At the r²SCAN+rVV10 level, an Gd_Hf + V_O complex at the (100)-plane 180° domain wall in Pca2₁ orthorhombic HfO₂ (tetragonal component reversed, polar layers kept in register, charge +1, sites (0, 0, 0) and (0.25, -0.25, 0.25) in fractional coordinates of the non-polar parent cell, O site coordination 3, 51 Å² of wall for each defect) (remark: not checked against measurements; the wall slides freely from some places; uncorrected for its images' field, which can attract the wall) shows a domain-wall binding energy of the defect (positive = bound) of 1.382 eV.

At the r²SCAN+rVV10 level, an Gd_Hf + V_O complex at the (100)-plane 180° domain wall in Pca2₁ orthorhombic Hf₀.₅Zr₀.₅O₂ (reversal of the tetragonal pattern without a polar-layer shift, cations ordered on alternate planes normal to c, one defect of charge +1 per 51 Å² of wall, at (0, 0, 0) and (0.25, -0.25, 0.25) of the nonpolar prototype cell, O site in 3-fold coordination) (remark: not checked against measurements; the wall slides freely from some places; uncorrected for its images' field, which can attract the wall) shows a domain-wall binding energy of the defect (positive = bound) of 1.319 eV.

At the r²SCAN+rVV10 level, Mg_Ga at the 180° domain wall parallel to (112̄0) in hexagonal wurtzite GaN (defect in the -1 charge state, armchair inversion domain wall, 1 defect/114 Å² of wall) (remark: not checked against measurements; uncorrected for its images' field, which can attract the wall) shows a domain-wall binding energy of the defect (positive = bound) of 0.037 eV and an energy difference between the two domains (absolute value) of 0.000 eV.

At the r²SCAN on r²SCAN+rVV10 geometries level, Ti_Al at the 180° domain wall parallel to (101̄0) in hexagonal wurtzite AlN (IDB* zigzag wall, q = +1, 185 Å² of wall per defect) (remark: not checked against measurements; uncorrected for its images' field, which can attract the wall) shows a domain-wall binding energy of the defect (positive = bound) of 0.061 eV and an energy difference between the two domains (absolute value) of 0.000 eV.

At the PBEsol on r²SCAN+rVV10 geometries level, an O vacancy at the 180° domain boundary on the (010) plane in polar Pca2₁ HfO₂ (with the tetragonal pattern kept and the polar layers in register, at -2% biaxial strain across the polar axis, charge 0, defect at (0.25, 0.75, 0.25) of the non-polar parent's cell, 3-fold O site, one defect per 52 Å² of wall) (remark: not checked against measurements) shows a domain-wall binding energy of the defect (positive = bound) of 0.064 eV and an energy difference between the two domains (absolute value) of 0.000 eV.

According to HSE06 on r²SCAN+rVV10 geometries, 180° domain wall on (010) in ferroelectric orthorhombic Pca2_1 Hf₀.₅Zr₀.₅O₂ with Si substituted for Hf at the wall (tetragonal pattern not reversed, polar layers in register, cations ordered plane by plane alternating along c, biaxially strained -1% across the polar axis, charge 0, defect at (0, 0, 0) of the non-polar parent's unit cell, 53 Å² of wall per defect) (remark: not checked against measurements; the wall slides freely from some places; the wall is held partway through a step, so it depends on the defects' spacing) has a domain-wall binding energy of the defect (positive = bound) of 0.899 eV.

At the r²SCAN on r²SCAN+rVV10 geometries level, B_Ga at the 180° domain wall parallel to (112̄0) in hexagonal wurtzite GaN (defect in the 0 charge state, armchair inversion domain wall, 1 defect/114 Å² of wall) (remark: not checked against measurements) shows a domain-wall binding energy of the defect (positive = bound) of 0.265 eV and an energy difference between the two domains (absolute value) of 0.000 eV.